## Au₂Ni₃Sn₂ intermetallic in No. 166, (101̄1) facet, 11.0 Å thin film
DFT-HSE06 results
remark: doubtful: it includes the strain energy of another functional's geometry
surface energy: 1.3 J/m²

## In₃Al₂N₄As (112̄0) surface in No. 160, 7.0 Å thin film
DFT-r2SCAN results
surface energy: 1.0 J/m²

## cubic CsYbBr₃, I substituting for Br, substitution level 1/24
DFT-HSE06 results
remark: doubtful
lattice constant a: 5.810 Å
mean distance from the doped site to its 2 nearest neighbours: 3.039 Å

## NbZn2Ga in P4/mmm, neutral Nb vacancy, 32-atom cell
DFT-PBEsol results
density of states within about 0.4 eV of the Fermi level: 0.236 states/eV per atom

## La₂Pd₃InGa₄ intermetallic in No. 21
DFT-r2SCAN results
density of states within about 0.4 eV of the Fermi level: 0.535 states/eV per atom

## Ti₃Mo₃Ge₂Si (101̄0) surface in No. 189, 6.0 Å thin film
DFT-HSE06 results
remark: doubtful: it includes the strain energy of another functional's geometry
surface energy: 2.3 J/m²

## Mo₅CuAl₂ intermetallic in No. 115
DFT-HSE06 results
density of states within about 0.4 eV of the Fermi level: 0.430 states/eV per atom

## cobalt nitride Co₈N in No. 225, O substituting for N, substitution level 1/4
r²SCAN+rVV10 results
density of states within about 0.4 eV of the Fermi level: 0.789 states/eV per atom
spin polarisation near the Fermi level: -66.63 %
net spin moment of the cell: 55.12 μB
largest spin moment on one atom: 2.061 μB

## RhAu₈ intermetallic in No. 139, (001) facet, 4.1 Å thin film
DFT-r2SCAN results
remark: doubtful
work function: 5.4 eV

## strontium manganese fluoride SrMnF₆ in No. 166, S substituting for F, substitution level 1/24
HISS results
remark: doubtful: the run may have ended in a false, metastable or unconverged electronic or spin state
calculated widest gap near the Fermi level: 3.282 eV
calculated gap between filled and empty levels: 3.282 eV
net spin moment of the cell: 13 μB

## TaNb₃Ru₅Co intermetallic in No. 8
DFT-HSE06 results
remark: doubtful: it includes the strain energy of another functional's geometry
energy of formation: -0.3 eV per atom

## Ti₃Nb₂Al₂ intermetallic in No. 166, (101̄1) facet, 7.6 Å thin film
SCAN+rVV10 results
work function: 3.7 eV

## GdCuCd intermetallic in No. 157
DFT-PBEsol results
lattice constant a: 7.345 Å
lattice constant c: 3.932 Å

## IrPtSn4 in P4/mmm, (101) surface, 11.1 Å film
PET-MAD-S 1.6 (machine-learned potential) results
surface energy: 0.8 J/m²

## CoNi₄Cu₃ intermetallic in No. 156, (112̄0) facet, 6.2 Å thin film
DFT-PBEsol results
work function: 4.6 eV

## KSb₂Se₄ in No. 2
DFT-PBEsol results
lattice constant a: 6.289 Å
lattice constant b: 7.055 Å
lattice constant c: 9.386 Å

## W in Pm-3n, (110) surface, 15.1 Å film
rev-vdW-DF2 results
work function: 4.9 eV
experimental value: W (bcc, Im-3m): work function 5.25 eV (single crystal, (110) face, field emission retarding potential)

## yttrium gallium telluride Y₂GaTe in No. 63, (001) facet, 8.2 Å thin film
DFT-r2SCAN results
surface energy: 1.1 J/m²

## rock salt zirconium nitride in No. 225, Ag substituting for Zr, substitution level 1/27
PET-OMat-S (machine-learned potential) results
substitution energy: 4.8 eV

## ditungsten nitride in No. 194, O substituting for N, substitution level 1/8
DFT-r2SCAN results
lattice constant a: 2.855 Å
lattice constant c: 10.31 Å
mean distance from the doped site to its 6 nearest neighbours: 2.216 Å
change in volume per atom: 0.137 %

## PtPd₄Bi intermetallic, (010)-cut slab, slab thickness of about 8 Å, indexed in the ordered cell, Pd atoms nearest the surface replaced with Ni
DFT-HSE06 results
remark: doubtful
work function: 4.0 eV

## Zr₄Nb₂C₃N₃ in No. 12, Bi substituting for Zr, substitution level 1/12
DFT-HSE06 results
remark: doubtful: it includes the strain energy of another functional's geometry
substitution energy: 8.0 eV

## tetragonal SrCuO₂, Bi substituting for Cu, substitution level 1/8
r²SCAN-L results
remark: doubtful: the average over energy may be far from the value at the Fermi level itself, and can even change the other way
density of states within about 0.4 eV of the Fermi level: 0.171 states/eV per atom

## Ti2Pt2S3Se5 in Pm, neutral S vacancy (site 2 of 3), 24-atom cell, from the pure elements
BEEF-vdW results
remark: doubtful: it includes the strain energy of another functional's geometry
defect formation energy: 1.4 eV

## tantalum iron germanide TaFeGe in No. 62
DFT-PBEsol results
volume: 14 Å³ per atom

## In₂Ga₂N₃As in No. 156
DFT-PBEsol results
energy of formation: -0.1 eV per atom

## NiAgCu2Al6 in Cm, (010) surface, 8.2 Å film
optPBE-vdW results
density of states within about 0.2 eV of the Fermi level: 0.281 states/eV per atom

## elpasolite Cs₂NaYbCl₆, Ca substituting for Na, substitution level 1/4
rev-vdW-DF2 results
substitution energy: 0.8 eV

## HfGeO4 in P-421m, (100) surface, 6.9 Å film
HISS results
electron affinity: 3.5 eV

## RuNi₆Zn intermetallic in No. 123, neutral vacancy on the Ni sublattice (next to 8 Ni and 4 Zn), 32-atom supercell
DFT-r2SCAN results
mean outward shift of the defect site's first shell of neighbours: -0.014 Å
largest shift of a host atom: 0.066 Å

## Cd4GeSe6 in Cc, Ga substituting for Cd (site 2 of 4), 1 in 16
DFT-PBEsol results
substitution energy: 0.7 eV

## MgTi₅Ni₆ intermetallic in No. 12, Sc substituting for Ti (site 2 of 3), substitution level 1/10
DFT-r2SCAN results
density of states within about 0.4 eV of the Fermi level: 0.872 states/eV per atom